Simulation summary

Ni₂CuAl₄ in R3̄m, rhombohedral
functional: MACE-MPA-0 (machine-learned potential)
min. optical phonon freq. at Γ (imag. as negative): 110.1 cm-1

Fe₂InSe₂ in I4/mmm, tetragonal
functional: PET-OMat-S (machine-learned potential)
min. optical phonon freq. at Γ (imag. as negative): 34.02 cm-1

Hf₂NbFe₄Ge₄ in Immm, orthorhombic
functional: MACE-MPA-0 (machine-learned potential)
min. optical phonon freq. at Γ (imag. as negative): 60.34 cm-1

Mg₂Fe₃Al in R3̄m, rhombohedral
functional: LDA
min. optical phonon freq. at Γ (imag. as negative): 122.2 cm-1

CH₃SiNO in Pnma, orthorhombic, under 6 GPa pressure
functional: MACE-MPA-0+D3(BJ) (machine-learned potential)
min. optical phonon freq. at Γ (imag. as negative): 75.85 cm-1

LiGe₂As₃ in Imm2, orthorhombic
functional: PET-OMat-S (machine-learned potential)
min. optical phonon freq. at Γ (imag. as negative): 62.02 cm-1

Ni₂PdAl in P4/mmm, tetragonal
functional: GGA-PBEsol
min. optical phonon freq. at Γ (imag. as negative): 153.8 cm-1

MnPd2 in C2/m
functional: SevenNet-0 (machine-learned potential)
min. optical phonon freq. at Γ (imag. as negative): 66.25 cm-1

C₃₀H₃₂N₂O₂ in P1̄, triclinic, under 1 GPa pressure
functional: HSE06+D3(BJ)
min. optical phonon freq. at Γ (imag. as negative): 47.59 cm-1

HgAsSb in P3m1, trigonal
functional: GGA-PBEsol
min. optical phonon freq. at Γ (imag. as negative): 73.24 cm-1

LuAu₂ in P6/mmm, hexagonal
functional: r²SCAN
min. optical phonon freq. at Γ (imag. as negative): 51.15 cm-1

Zr₂Ti₂Hg in Cmmm, orthorhombic
functional: PET-OMat-S (machine-learned potential)
min. optical phonon freq. at Γ (imag. as negative): 58.64 cm-1